DFT results

* bixbyite In2O3 (Ia-3), Ni at the In position, charge 0, spin 1/2, on the In site with 6 O at a mean 2.18 Å, about Ci symmetry, nucleus: In with 6 O at 2.12 to 2.24 Å, 3.79 Å from the atom with the most spin, mean of 2 alike: PBEsol on HSE06 geometries (remark: the isotropic part lacks core polarization) ¹¹⁵In isotropic hyperfine constant 0.61 MHz, ¹¹⁵In dipolar hyperfine coupling T (A∥ = A_iso + 2T) -0.30 MHz
* InGaZnO4 (P2/m), vacant Ga site, Ga and Zn ordered in rows, charge -2, spin 1/2, about Cs symmetry, nucleus: In with 6 O at 2.10 to 2.25 Å, 3.49 Å from the atom with the most spin: DFT-HSE06 (remark: this charge is never the stable one; a lower, rearranged state exists; the state is in doubt; the isotropic part lacks core polarization) ¹¹⁵In isotropic hyperfine constant -4.37 MHz, ¹¹⁵In dipolar hyperfine coupling T (A∥ = A_iso + 2T) 0.25 MHz